Simulation summary

amorphous mixed oxide of indium, gallium and zinc in the atomic proportions 1:2:1, O atom (neighbours Ga at 1.86 Å (which has 4 O), Ga at 1.88 Å (4 O), Zn at 1.90 Å (3 O); 2.85 Å from the defect) at an O vacancy (charge +2; the missing O was bonded to 1 In, 1 Ga and 2 Zn; nearest metals Ga at 2.5 Å, In at 2.6 Å, Zn at 2.6 Å, Zn at 3.4 Å and Ga at 3.5 Å)
functional: DFT-r2SCAN
remark: not checked against measurements; a learned potential made the glass; without the cell's charged background, about 0.2 eV higher per unit of positive charge; with the core hole its sign may differ
O 1s XPS binding energy shift (initial-state approximation) referenced to the mean of all O sites in the defect-free film: 0.81 eV
initial-state oxygen 1s core-electron binding energy minus that of the same atom without the defect: 0.81 eV

LaAlO3 glass, one H2 molecule, at one cell's bottleneck, in a ring of 1 Al, 3 La and 4 O atoms, centred 1.83 Å from the nearest atom of the undisturbed glass, closest contact H to O 1.89 Å
functional: r²SCAN+rVV10
remark: not checked against measurements; a learned potential made the glass; for the intact gas, which may also react with the glass; a lower path may be missing
gas permeation barrier, taken as the maximum insertion energy along the easiest path through the glass with respect to the free gas: 1.36 eV
zero-point energy correction to the permeation barrier: 0.19 eV

amorphous In-Ga mixed oxide with a molar In-to-Ga ratio of 2:1, O atom (bonded to 3 In and 1 Ga; 2.54 Å from the defect) at an O vacancy holding two H (charge 0; as two H on metals; the missing O was bonded to 2 In and 1 Ga; nearest metals Ga at 1.9 Å, In at 2.0 Å, In at 2.1 Å, In at 3.4 Å and In at 3.8 Å)
functional: HSE06 on r²SCAN geometries
remark: such values missed their lab check; a learned potential made the glass; the structure isn't a minimum in HSE06; includes a lasting rearrangement of the glass
C_Q(¹⁷O): -2.29 MHz

NbP [I41md], free-standing 0.66 nm thick (112) film, 6 atomic layers, unlike faces with the top one Nb-terminated, with 3.4 N atoms/nm² adsorbed in an ordered layer on the top face
functional: RPBE on rescaled r²SCAN geometries
remark: functionals differ widely on its moments
maximum magnetic moment per atomic site: 0.00 μ_B

amorphous indium gallium zinc oxide (In:Ga:Zn = 10:1:1 in atomic ratio) with interstitial fluorine, mean value over the sites
functional: DFT-r2SCAN
remark: a learned potential made the glass; not checked against measurements; a lower hop is often missed; one hop doesn't show how mobile it is; the sites that gave a value needn't be typical
minimum F jump barrier, charge state -1: 1.12 eV

amorphous In-Ga oxide (In:Ga = 1:1), O atom (bonded to 1 In and 3 Ga at 1.94 to 2.25 Å), defect-free, quenched sample 8
functional: LAK on r²SCAN geometries
remark: such values missed their lab check; a learned potential made the glass
C_Q(¹⁷O): 4.14 MHz

decomposition of surface-bound SiHCl3 to surface-bound SiCl3 and H on Si-terminated MnP-type RhSi(011) (b < a < c) bearing a Cl precoverage of 7.6 per nm², supercell area of 1.58 nm²
functional: harmonic transition-state theory on optB88-vdW//rev-vdW-DF2
remark: the same calculation in rev-vdW-DF2 missed its lab check on clean surfaces' barriers; the layer rearranges into a higher form than its reference, and a lower one may exist; may be too fast, as any rise to the separated fragments isn't counted
base-10 logarithm of the forward reaction rate constant in s⁻¹ at 200 °C: -1.0
base-10 logarithm of the forward reaction rate constant in s⁻¹ at 300 °C: 1.1
base-10 logarithm of the forward reaction rate constant in s⁻¹ at 400 °C: 2.6
log₁₀ of the reaction probability per gas-surface collision at 300 °C, without blocking by the layer: -11.2

diamond cubic Si [Fd-3m], As on Si's site next to S on Si's site, charge 0, spin 1/2, about Cs symmetry, nucleus: Si with 1 S at 2.30 Å and 3 Si at 2.33 to 2.35 Å, with the most spin, mean of 2 alike
functional: r²SCAN on HSE06 geometries
remark: the cell is far too small for this state; the isotropic part lacks core polarization
isotropic ²⁹Si hyperfine parameter A_iso: -40.0 MHz
anisotropic HF interaction constant b for ²⁹Si (defined by A∥ = a + 2b): -9.86 MHz

Ga on In's site beside a vacancy of Se in free-standing monolayer InSe
functional: r²SCAN+rVV10
remark: a lower bound, as the guest's own compounds aren't counted; not checked against measurements
defect formation energy in the neutral charge state, In-rich limit, elemental solid Ga reference: 1.49 eV
defect formation energy in the neutral charge state, Se-rich limit, elemental solid Ga reference: 1.49 eV

Si2N2O [Cmc21], C on N's site next to P on Si's site, charge +1, spin 1/2, about C1 symmetry, nucleus: Si with 1 O at 1.69 Å and 3 N at 1.71 Å, 4.29 Å from the atom with the most spin
functional: r²SCAN on HSE06 geometries
remark: the isotropic part lacks core polarization
isotropic ²⁹Si hyperfine parameter A_iso: -4.32 MHz
anisotropic HF interaction constant b for ²⁹Si (defined by A∥ = a + 2b): -0.75 MHz

hydrogenated amorphous SiCN with 21 atomic percent hydrogen (simulated as Si46N32C26H28), reaction Si-N + HCl → Si-Cl + H-N of one molecule with one Si-N bond, for a single 1.79 Å bond selected for a low-lying final state, target Si attached to 1 H and 3 N, leaving N 3-fold coordinated by Si at 89° and 120° to the bond
functional: PBE0-D3(BJ) on r²SCAN+rVV10 geometries
remark: the same calculation in r2SCAN+rVV10 missed its lab check on reaction energies; the glass is a bond-switching model; this glass's gap and easiest reactions may be those of defects
energy change on reaction, starting from the free gas and the gas-free glass (negative when favoured): -1.61 eV

surface reaction TiF4_ads → TiF3_ads + F_ads on C54-type TiSi2(131) terminated by both Si and Ti atoms (axis convention a < b < c)
functional: harmonic transition-state theory on optB88-vdW//rev-vdW-DF2
remark: the same calculation in rev-vdW-DF2 missed its lab check on barriers; the barrier may be too low, as DFT didn't follow the whole path
base-10 logarithm of the forward reaction rate constant in s⁻¹ at 200 °C: 9.6
base-10 logarithm of the forward reaction rate constant in s⁻¹ at 300 °C: 10.2
base-10 logarithm of the forward reaction rate constant in s⁻¹ at 400 °C: 10.6
lg(k_rev/s⁻¹) at 300 °C, site-normalised, unit coverages: 2.3
log10 of the reactive sticking probability at 300 °C: 0.0